Calculated properties

| crystal | symmetry | case | theory | remark | result |
|---|---|---|---|---|---|
| gaseous BH2(CO) | - | name: carbonyldihydridoboron | binary-encounter-Bethe (BEB) theory on Hartree-Fock orbitals with an ωB97M-V threshold | this method missed its lab check | peak total electron-impact ionization cross section 5.15 Å² |
| interface-adjacent O vacancy for o-Hf0.5Zr0.5O2(100) on a-Al2O3 | - | interface 1, 3.3 Å deep in orthorhombic Hf0.5Zr0.5O2, 1 bonds to Hf and 2 to Zr | HSE06 | one site in one model; this method missed its lab check | effective correlation energy U (charge +1) 0.46 eV; effective correlation energy U (charge 0) 0.94 eV; effective correlation energy U (charge -1) -0.09 eV |
| amorphous ternary oxide containing gallium and zinc in a mole ratio of 1 to 2 | - | O atom (neighbours Zn at 1.90 Å (which has 4 O), Zn at 1.96 Å (4 O), Zn at 2.03 Å (3 O), Zn at 2.20 Å (4 O); 2.67 Å from the defect) at an O vacancy with one H 2.8 Å away (charge -1; as H on metal; the missing O was bonded to 3 Ga; the metals nearest to the vacant site are Ga at 1.5 Å, Ga at 1.6 Å, Ga at 2.5 Å, Zn at 3.3 Å and Zn at 3.7 Å) | r²SCAN | not checked against measurements; a learned potential made the glass; metals trap two of the electrons, and in HSE06 such forms are almost never as stable as charge +1; without the cell's charged background, about 0.2 eV higher per unit of positive charge; with the core hole its sign may differ | initial-state O 1s binding-energy shift (relative to its element's mean in the defect-free film) -0.23 eV; initial-state O 1s binding-energy shift (relative to the same atom without the defect) -1.05 eV |
| the reaction HCHO* → HCO* + H* on Ru(0001) precovered with 2.9 tmm per nm² | - | 1.02 nm² cell, tmm: trimethylenemethane | harmonic transition-state theory on optB88-vdW//rev-vdW-DF2 | the same calculation in rev-vdW-DF2 missed its lab check on clean surfaces' barriers; any barrier to entering the layer is left out | log10 of the reaction probability per collision from the gas (300 °C, if the layer doesn't block it) 0.0 |
| polar orthorhombic (Pca21) Hf0.75Zr0.25O2 with Ca on 6.25% of the cation sites and compensating vacancies on 3.12% of the O sites | - | stress-free, one SQS (Hf23Zr7Ca2O62), homogeneous switching, polar layers become spacers and spacers become polar | r²SCAN | the same calculation in r2SCAN+rVV10 missed its lab check; real films switch at far lower fields | intrinsic coercive field from the path's steepest slope (forward) 10.0 MV/cm; intrinsic coercive field from the path's steepest slope (backward) 5.3 MV/cm |
| a Si vacancy with added 3 H near the interface of pseudomorphic Si0.75Ge0.25 on Si(001) | - | 3.4 Å into the Si from interface 1 | r²SCAN | one site in one model; not checked against measurements | binding energy (positive if bound) relative to 3 free H atoms (charge +1 before and after) 9.11 eV; binding energy (positive if bound) relative to 3 free H atoms (charge -1 before and after) 8.98 eV; binding energy (positive if bound) relative to 3 free H atoms (Fermi level at mid-gap of Si0.75Ge0.25) 9.17 eV; binding energy (positive if bound) relative to 3 free H atoms (Fermi level at the CBM of Si0.75Ge0.25) 8.81 eV |
| elementary step Al(CH3)2Cl* → Al(CH3)2* + Cl* on Al3Ta(110) (Al termination) with N(CH3)2 pre-adsorbed at 3.6 per nm² | - | supercell area of 1.4 nm² | harmonic transition-state theory on RPBE//rev-vdW-DF2 | the layer rearranges into a higher form than its reference, and a lower one may exist; may be too fast, as any rise to the separated fragments isn't counted | log10 of the reaction probability per collision from the gas (300 °C, if the layer doesn't block it) -20.0 |
| anatase (titanium(IV) oxide) | - | aluminum–hydrogen defect pair (Al_Ti–H_i), +1 charge state, S = 1/2, symmetry close to Cs | HSE06 | a lower, rearranged state exists | net spin on all the Al atoms -0.01 electrons; net spin on all the H atoms 0.00 electrons; net spin on all the O atoms 1.05 electrons; net spin on all the Ti atoms -0.04 electrons |
| amorphous In-Ga-Zn oxide (In:Ga:Zn = 2:1:1) | - | O atom (bonded to 3 In and 1 Ga; 3.47 Å from the defect) at an O vacancy with one H 2.6 Å away (charge -1; as H on metal; the missing O was bonded to 3 In; the metals nearest to the vacant site are In at 1.7 Å, In at 1.8 Å, In at 2.3 Å, In at 3.1 Å and Ga at 3.4 Å) | r²SCAN | not checked against measurements; a learned potential made the glass; it may ionize in a larger cell; metals trap two of the electrons, and in HSE06 such forms are almost never as stable as charge +1; without the cell's charged background, about 0.2 eV higher per unit of positive charge; with the core hole its sign may differ | initial-state O 1s binding-energy shift (relative to its element's mean in the defect-free film) -0.12 eV; initial-state O 1s binding-energy shift (relative to the same atom without the defect) -0.32 eV |
| Ga7AlAs8 | F-43m | Ba on Ga's site, an ordered alloy, on the 24g site with 4 As neighbours at a mean 2.46 Å | r2SCAN with HSE06 band edges | such peaks were too low in GaN; this method missed its lab check on levels | emission peak if radiative (electron capture at charge 0) 0.44 eV |
| beta-gallia | C2/m | sodium-on-gallium substitution, Ga site type: 6 × O at mean 2.00 Å, spin polarization 2 μB at q = +2 and 1 μB at q = +1 | DD-r2SCAN | such values missed their lab check | emission width at 0 K (electron capture at charge +2) 0.59 eV |
| Ge on Si's site near the interface of SiO2 on Si0.75Ge0.25(001) strained to Si | - | 4-coordinated site (all O) in amorphous SiO2, 1.6 Å away from interface 2 | HSE06 | one site in one model | net spin moment (charge state 0) 0.00 μB; length of the Ge atom's shortest bond, to O (charge state 0) 1.717 Å; intrinsic atomic orbital (IAO) charge of the Ge atom (charge state 0) 1.71 e |
| amorphous ternary oxide containing indium and gallium in a mole ratio of 1 to 5 | - | O atom (neighbours Ga at 1.89 Å (which has 4 O), Ga at 1.92 Å (5 O), Ga at 2.07 Å (4 O); 2.68 Å from the defect) at an O vacancy with one H 3.3 Å away (charge 0; as H on metal; the missing O was bonded to 3 Ga; the metals nearest to the vacant site are Ga at 1.4 Å, Ga at 1.8 Å, Ga at 2.2 Å, Ga at 3.2 Å and Ga at 3.6 Å) | r²SCAN | not checked against measurements; a learned potential made the glass; this form is never the stable one in HSE06 | isotropic ¹⁷O hyperfine coupling -79.0 MHz; principal ¹⁷O hyperfine value (smallest in size) -69.0 MHz; principal ¹⁷O hyperfine value (middle in size) -69.0 MHz; principal ¹⁷O hyperfine value (largest in size) -100 MHz |
| 2×1-reconstructed Ge(001), otherwise H-terminated | - | reaction P(SiH3)3(g) → P(SiH3)2* + SiH3* (dissociative adsorption) at the two atoms of one dimer (bare Ge and bare Ge), 2.56 nm² supercell | HSE06-D3(BJ)//r2SCAN+rVV10 | not checked against measurements | adsorption energy before reaction (negative if bound) -1.71 eV; reaction energy (from the separated reactants to the product) -2.42 eV |
| dissociation of adsorbed SiCl4 into adsorbed SiCl3 and Cl on the Br-covered, Si-terminated Mo3Si(110) surface (7.4 Br nm⁻²) | - | supercell area of 1.35 nm² | harmonic transition-state theory on RPBE//rev-vdW-DF2 | the saddle has no imaginary mode on a rigid slab; the layer rearranges into a higher form than its reference, and a lower one may exist; a lower path may have been missed; may be too fast, as any rise to the separated fragments isn't counted | log10 of the reaction probability per collision from the gas (300 °C, if the layer doesn't block it) -38.9 |
| V2N (divanadium nitride) | P-31m | vacancy-mediated migration of bismuth, on the V sublattice, in a pair with one V vacancy | optB86b-vdW on r2SCAN geometries | not checked against measurements; activation energies built on it missed their lab check | migration barrier (within the (001) plane) 3.66 eV; upper bound on the migration barrier (in all three dimensions) 3.95 eV; top of the highest hop in which the guest moves (above the lowest guest-vacancy pair) 3.02 eV |
| substitutional zinc on an zirconium site in a-Ni50Zr50 | - | averaged over sites | r²SCAN | a learned potential made the glass | Bader charge of Zn -0.29 e; Bader volume of Zn 16.0 Å³; magnetic moment of Zn 0 μB; distance from Zn to its nearest atom 2.50 Å |
| amorphous ternary oxide containing indium and gallium in a mole ratio of 2 to 1 | - | In atom (bonded to 6 O at 2.06 to 2.36 Å), defect-free, melt-quenched sample 3 | HSE06 on r2SCAN geometries | such values missed their lab check, which had only other elements; a learned potential made the glass | quadrupole coupling C_Q of ¹¹⁵In 321 MHz |
| amorphous ternary oxide containing gallium and zinc in a mole ratio of 1 to 5 | - | O atom (neighbours Zn at 1.96 Å (which has 4 O), Zn at 1.97 Å (3 O), Zn at 2.05 Å (4 O), Zn at 2.09 Å (4 O); 2.95 Å from the defect) at an O vacancy (charge 0; the missing O was bonded to 2 Ga and 1 Zn; nearest metals Ga at 1.6 Å, Ga at 1.8 Å, Zn at 2.5 Å, Zn at 3.0 Å and Zn at 3.4 Å) | r2SCAN with a full core hole | such values missed their lab check; a learned potential made the glass | shift of the onset of the O K-edge absorption (relative to the same atom without the defect) -0.13 eV; shift of the centroid of the O K-edge absorption (relative to the same atom without the defect) -0.01 eV |
| ScAl | Pm-3m | vacancy-mediated migration of nickel, substitutional on the Sc site, paired with V_Sc | RPBE on r2SCAN geometries | not checked against measurements; the whole cell distorts, so it may depend on the cell's size; an upper bound; activation energies built on it missed their lab check | migration barrier (in all three dimensions) 1.57 eV; top of the highest hop in which the guest moves (above the lowest guest-vacancy pair) 1.38 eV |
| amorphous SiO2 with 4.1 OH per nm² | - | band of the O-H stretch of hydrogen-bonded OH bonded to Si (the 3rd highest in wavenumber of 3 such; one mode per cell) at the reacting site before the step O-H* + (O)2Hf(NEtMe)2* → (O)3Hf(NEtMe)* + HNEtMe (earlier: Hf(NEtMe)4 binds at O-H and loses NEtMe as HNEtMe, then the grafted group loses NEtMe as HNEtMe to another O-H), 1.5 nm² cell | PBEsol | not checked against measurements; one small patch, and a learned potential made the glass; rough, from few k-points | infrared intensity (per cell, summed over both in-plane directions) 2300 km/mol |
| cubic yttrium(III) oxide | Ia-3 | aluminum–silicon defect pair (Al_Y–Si_Y), charge 0, spin 1/2, on the Y site with 6 O at a mean 2.28 Å and the Y site with 6 O at a mean 2.28 Å, about C1 symmetry, nucleus: Si with 4 O at 1.66 to 1.69 Å, part of the defect, 3.81 Å from the atom with the most spin | r2SCAN on HSE06 geometries | this charge is never the stable one | net spin on the atom (in its Voronoi cell) 0.005 electrons |
| Ga vacancy near the pseudomorphic Al0.25Ga0.75N/GaN(0001) interface | - | d = 6.1 Å into Al0.25Ga0.75N from interface 2, (000-1) N-face of GaN abutting Al0.25Ga0.75N, NN: 4 N | r²SCAN | one site in one model; a metastable level in HSE06; the defect moves or rebonds away from this site; includes a wider rearrangement of the stack; not converged with the cell's size; the same calculation in HSE06 missed its lab check | transition level above valence band of GaN (+3/+2) 0.36 eV |
| zircon-type ZrSiO4 | - | gold diffusing interstitially, path: the lowest for long-range travel along one line, charge -1 | HSE06 | a rival form or path lies close; not checked against measurements | migration volume (positive if pressure raises the barrier) 2.5 Å³; slope of the migration barrier with tensile biaxial strain in the (001) plane -108 meV/%; slope of the migration barrier with tensile strain under uniaxial stress along [100] (minimum over orientations) -122 meV/%; slope of the migration barrier with tensile strain under uniaxial stress along [100] (maximum over orientations) 19 meV/% |